## Zn0.62Ga0.38O1.19 glass
r2SCAN+rVV10 results
remark: a learned potential made the glass
harmonic vibrational heat capacity per unit mass at 500 K: 0.573 J/(g K)
harmonic vibrational heat capacity per unit mass at 600 K: 0.590 J/(g K)

## amorphous Ge40S34Se26
r2SCAN+rVV10 results
remark: a learned potential made the glass; its conductivities tend to be high
k_min(300 K) in the Cahill-Pohl model: 0.36 W/mK
glass-limit thermal conductivity from Cahill's formula for T ≫ ΘD: 0.37 W/mK
longitudinal speed of sound: 2.76 km s⁻¹
transverse sound velocity: 1.57 km s⁻¹

## Zn0.69Ga0.22In0.09O1.16 glass
r2SCAN+rVV10 results
remark: a learned potential made the glass
density: 5.529 g/cm^3
Young's modulus E: 90.769 GPa
average cation coordination: 4.305
mean nearest-neighbour bond distance: 1.977 angstrom
formation energy: -1.672 eV/atom

## Ge0.17As0.08Te0.3Se0.45 glass
r2SCAN results
remark: a learned potential made the glass
low-frequency dielectric constant: 13.231

## Zn0.4In0.28Sn0.25Ga0.07O1.425 glass
r2SCAN+rVV10 results
remark: a learned potential made the glass
average Z*(Ga): 2.92 e
average Z*(In): 3.24 e
average Z*(O): -2.07 e
average Z*(Sn): 3.95 e
average Z*(Zn): 2.15 e

## H-B-Si glass (36 at.% B and 27 at.% Si, balance H, ρ = 2.069 g/cm³)
r2SCAN+rVV10 results
remark: a learned potential made the glass
harmonic vibrational heat capacity per unit mass at 100 K: 0.290 J/(g K)
harmonic vibrational heat capacity per unit mass at 150 K: 0.476 J/(g K)
harmonic vibrational heat capacity per unit mass at 200 K: 0.665 J/(g K)
harmonic vibrational heat capacity per unit mass at 250 K: 0.845 J/(g K)
harmonic vibrational heat capacity per unit mass at 300 K: 1.00 J/(g K)
harmonic vibrational heat capacity per unit mass at 400 K: 1.25 J/(g K)

## amorphous As31Ge22Te47
r2SCAN+rVV10 results
remark: a learned potential made the glass; its conductivities tend to be high
k_min(300 K) in the Cahill-Pohl model: 0.28 W/mK
glass-limit thermal conductivity from Cahill's formula for T ≫ ΘD: 0.28 W/mK
longitudinal speed of sound: 2.41 km s⁻¹
transverse sound velocity: 1.31 km s⁻¹

## HfZrAlOxNy glass (Hf:Zr:Al = 56:32:12, O:N = 89:11)
r2SCAN+rVV10 results
remark: a learned potential made the glass; this method failed its lab check; its conductivities tend to be low
thermal conductivity (Allen-Feldman, 600 K): 1.01 W/mK

## amorphous Sn71In29 oxide
r2SCAN+rVV10 results
remark: a learned potential made the glass
average Z*(In): 3.39 e
average Z*(O): -2.10 e
average Z*(Sn): 4.12 e

## SiAlOxNy glass (Si:Al = 67:33, O:N = 35:65)
r2SCAN+rVV10 results
remark: a learned potential made the glass; this method failed its lab check; its conductivities tend to be low
thermal conductivity (Allen-Feldman, 600 K): 1.69 W/mK

## Si0.84Al0.1Mg0.06O1.89 glass
r2SCAN+rVV10 results
remark: a learned potential made the glass
density: 2.29 g/cm^3

## Sn0.45Si0.29Ga0.26O1.87 glass
r2SCAN+rVV10 results
remark: a learned potential made the glass; this method failed its lab check; its conductivities tend to be low
thermal conductivity (Allen-Feldman, 600 K): 0.738 W/mK